DFT results

When Sc2InGaN4 (Ima2) is calculated with DFT (r2SCAN), the energy relative to the ordered Amm2 structure is -14.29 meV per atom.